Computed values

r2SCAN meta-GGA run on KY4Th3As6Te2 in R-3m finished: magnetic moment = 0.0 μ_B/atom
r2SCAN+rVV10 run on In2SeS2 in I41md finished: magnetic moment = 0.0 μ_B/atom
r2SCAN meta-GGA run on NiCaSi2 in #63 finished: magnetic moment = 0.0 μ_B/atom
r2SCAN meta-GGA run on YZr5N8 in Pmn21 finished: magnetic moment = 0.0 μ_B/atom
r2SCAN meta-GGA run on RuHf31O64 in #111 finished: magnetic moment = 0.0 μ_B/atom
r2SCAN+rVV10 run on CsC5 in #65 finished: magnetic moment = 0.0 μ_B/atom
r2SCAN+rVV10 run on Bi5Ni4Sc4Y2K3Se2 in #160 finished: magnetic moment = 0.0 μ_B/atom
HSE06 hybrid DFT run on Ga2Al8As5P5 in P-4m2 finished: magnetic moment = 0.0 μ_B/atom
r2SCAN+rVV10 run on Al6Zn14La4Ba2Na in #139 finished: magnetic moment = 0.0 μ_B/atom
HSEsol run on MgRuS2O8 in #12 finished: magnetic moment = 0.0 μ_B/atom
r2SCAN meta-GGA run on ZrIn4Lu15N20 in #160 finished: magnetic moment = 0.0 μ_B/atom
r2SCAN+rVV10 run on LiH4F5 in #87 finished: magnetic moment = 0.0 μ_B/atom
r2SCAN+rVV10 run on Sn4Cs4Ge5 in #107 finished: magnetic moment = 0.0 μ_B/atom
r2SCAN+rVV10 run on KS9 in #4 finished: magnetic moment = 0.0 μ_B/atom
r2SCAN meta-GGA run on NaB4N4H in #14 finished: magnetic moment = 0.0 μ_B/atom
DFT (PBEsol) run on HfSi in Cmcm finished: magnetic moment = 0.0 μ_B/atom